First-principles data

Within r²SCAN+rVV10, cubic Rb2TeBr6 is found to have a distance to the next valence band of 0.47 eV.
Li3SbSe3 (R3c) was studied in r2SCAN, where its distance to the next valence band equals 0.07 eV.
KHfPS5 (C2/m) was studied in r²SCAN+rVV10, where its distance to the next valence band equals 0.02 eV.
Within r2SCAN, La3AuSiS7 (P63) is found to have a distance to the next valence band of 0.12 eV.
Within r²SCAN+rVV10, Ba2(CN2)Br2 (C2/m) is found to have a distance to the next valence band of 0.00 eV.
rhombohedral SbI3 (R-3) was studied in r²SCAN+rVV10, where its distance to the next valence band equals 0.12 eV.
YHf2F11 (Ibam) was studied in r2SCAN, where its distance to the next valence band equals 0.00 eV.
CaBi6O4(AsO4)4 (P-1) was studied in r2SCAN, where its distance to the next valence band equals 0.01 eV.
NaCaHgBi (F-43m) was studied in r²SCAN+rVV10, where its distance to the next valence band equals 0.93 eV.
C12H16N2O4Se (C2) was studied in r²SCAN+rVV10, where its distance to the next valence band equals 0.03 eV.
Within r²SCAN+rVV10, C30H28B2N2O4 (P-1) is found to have a distance to the next valence band of 0.02 eV.
Within r2SCAN, Cs3ZnF5 (I4/mcm) is found to have a distance to the next valence band of 0.00 eV.
Ta3TeI7 (P63mc) was studied in r²SCAN+rVV10, where its distance to the next valence band equals 0.00 eV.
K2LiAsBr6 (R-3) was studied in r²SCAN+rVV10, where its distance to the next valence band equals 0.38 eV.
InVO4 (Cmcm) was studied in r2SCAN, where its distance to the next valence band equals 0.06 eV.
NaTi2SbO6 (P4mm) was studied in r2SCAN, where its distance to the next valence band equals 2.08 eV.
CsH2ClF8 (P-1) was studied in r2SCAN, where its distance to the next valence band equals 1.37 eV.
Rb2IF5 (P-1) was studied in r2SCAN, where its distance to the next valence band equals 0.25 eV.
RbTbO2 (R-3m) was studied in r2SCAN, where its distance to the next valence band equals 0.00 eV.
Within r²SCAN+rVV10, C16H16N2O5S (P21) is found to have a distance to the next valence band of 0.00 eV.
Within r2SCAN, CaBePH (P3m1) is found to have a distance to the next valence band of 0.66 eV.
SrAgGaF6 (P-31c) was studied in r2SCAN, where its distance to the next valence band equals 0.00 eV.
Within r²SCAN+rVV10, C13H9N5O5Zn (C2/c) is found to have a distance to the next valence band of 0.00 eV.
Within r2SCAN, Na2TiOS2 (P21/c) is found to have a distance to the next valence band of 0.00 eV.